Nb3Bi2N (I4/mmm); r²SCAN; density: 9.42 g/cm³; energy above competing phases: 152 meV/atom; cohesive energy: 5.17 eV/atom; states at Fermi level: 0.57 per eV per atom
RbNbTeO6 (Imma); r²SCAN+rVV10; formation energy: -2.11 eV/atom
CsPdSe (P2_1/c); r²SCAN; formation energy: -0.84 eV/atom
WAs2O7 (C2); r²SCAN+U; density: 5.21 g/cm³; energy above competing phases: 66 meV/atom
CaMg3Cd4Ge8N16 (P1); HSE06+D3; magnetic moment: 0.00 μB/atom
K2AgSbS4 (I-4); r²SCAN+rVV10; formation energy: -0.76 eV/atom
InTi8Sn7F48 (P4/mmm); r²SCAN; volume: 19.4 Å³/atom
AgScHfSe4 (P4_122); HSE; calculated band gap: 1.31 eV
CaLuSi2 (P2_1/m); r²SCAN; formation energy: -0.66 eV/atom
In2AlN3 (Imm2), species: N2; r²SCAN+rVV10; energy to give off N2: 0.60 eV per molecule; mass that the first step gives off as N2: 9.4 %
ScZrBe2Si2 (P-3m1); r²SCAN; bulk modulus: 123 GPa
SrTiN2 (P4/nmm), neutral vacancy on the N sublattice (V_N); r²SCAN; change of the net moment by a vacancy: 0.00 μB
Ba3VSe5 (I4/mcm); r²SCAN+D4 (remark: the magnetic order is undecided); largest atomic moment: 0.97 μB; magnetisation: 0.04 T
NbNF2 (P3_121); GGA-PBEsol; shear modulus: 45 GPa; Young's modulus: 107 GPa
Al2Ti3O2N4 (R-3m), (0001) surface plane, slab: large; RPBE; adsorption energy of H by RPBE: 0.43 eV
Ba4Ir (I4_1/amd); r²SCAN+rVV10; magnetic moment: 0.00 μB/atom
Cd2Sn3O8 (P4332); the study of doping limits (r²SCAN, against HSE06's band edges); p-type doping limit above the valence-band top: 2.53 eV; n-type doping limit below the conduction-band bottom: -1.48 eV
Er3ZnN (Pnma); r²SCAN; formation energy: -1.03 eV/atom
SrCaTiO4 (Pbcm), (010) surface; r²SCAN (remark: perhaps lowered by a distortion); surface energy: 0.95 J/m2
LiGdHg10Se4S8 (P1), (110) surface plane; r²SCAN+rVV10; surface energy: 0.39 J/m2
KHf4N5 (R-3m); r²SCAN+rVV10; magnetic moment: 0.00 μB/atom
Be9C3N2 (Pnnm); r²SCANh; calculated band gap: 2.51 eV
BiIrS (P2_13); r²SCAN; formation energy: -0.34 eV/atom
monoclinic Ba2BiSbO6; HSE; calculated least direct gap: 3.93 eV; calculated band gap with spin-orbit coupling: 2.51 eV
Ba3Ag2O5 (Cmcm); HSE; calculated band gap: 1.21 eV
Pm2Zr2O7 (Ama2), (011) surface plane; r²SCAN; surface energy: 1.03 J/m2
Nb29N50 (Amm2); r²SCAN (remark: the magnetic order is undecided); magnetic moment: 0.04 μB/atom
Ca2TaO4F (Pnma); HSE; calculated band gap: 5.65 eV
Ge7SiO16 (Fmmm); r²SCAN; volume: 9.1 Å³/atom
LiCa4LaMg2S8 (C2/m); r²SCAN; calculated band gap: 2.72 eV
NaSc7Hf2N10 (R3m), (0001) surface plane; DFT-LDA; surface energy: 1.19 J/m2
Bi2SF4 (C2/m); r²SCAN+rVV10; formation energy: -2.09 eV/atom